LDA gives Sc3In (space group Pm-3m) a N(E) within ~0.2 eV of EF of 1.736 states/eV per atom and an avg. Fermi velocity vF of 1.785 10⁵ m/s.

BLYP predicts that MgCu2WN4 (space group I-42m) (+3% uniaxial strain along [100]) has a N(E) within ~0.2 eV of EF of 0.703 states/eV per atom.

TM gives Y2SnC (space group P63/mmc) (-3.6% uniaxial strain along [11-20], other dimensions held) a N(E) within ~0.2 eV of EF of 0.373 states/eV per atom.

BEEF-vdW gives NbPd3Zn2 (space group P4/mmm) a N(E) within ~0.2 eV of EF of 0.422 states/eV per atom.

SCAN gives LaIr2In2 (space group I4/mmm) a N(E) within ~0.2 eV of EF of 0.465 states/eV per atom.

PBEsol predicts that AgBaOH (space group P4/nmm) has a N(E) within ~0.2 eV of EF of 0.116 states/eV per atom.

r2SCAN+SOC predicts that BaSr2Hg4 (space group Immm) has a N(E) within ~0.2 eV of EF of 0.708 states/eV per atom.

HSE06 predicts that CrB-type WB (-0.8% [010] uniaxial strain) has a N(E) within ~0.2 eV of EF of 0.309 states/eV per atom, an avg. Fermi velocity vF of 8.113 10⁵ m/s, a strain energy of 0.866 meV/atom and a uniaxial stress (tension positive) of -3.366 GPa.

MVS gives Co3CuAl4 (space group P2/m) a N(E) within ~0.2 eV of EF of 0.539 states/eV per atom.

LDA gives CsNbCl3 (space group P63/mmc) (remark: doubtful: a missing or small moment may come from starting with too little spin, or none) a N(E) within ~0.2 eV of EF of 0.402 states/eV per atom.

HSE06 predicts that ordered Mg0.5Zn1.5La (space group P4/mmm) (+3% shear deformation between [110] and [001]) has a N(E) within ~0.2 eV of EF of 0.719 states/eV per atom.

PBEsol predicts that Hf2Ga3 (space group Cmcm) (+0.75% uniaxial strain along [010]) has a N(E) within ~0.2 eV of EF of 0.339 states/eV per atom and a uniaxial stress (tension positive) of 1.353 GPa.